Calculated properties

BiPdBa4 in C2/c, #15 | r2SCAN meta-GGA | DOS(E_F) (with SOC): 0.65 per eV per atom
SrAu6Zn6 in Immm | r2SCAN meta-GGA | 400–700 nm absorption cross section per volume of a sphere in water in the small-particle limit: 15 μm²/μm³ | 700–1350 nm absorption cross section per volume of a sphere in water in the small-particle limit: 2.4 μm²/μm³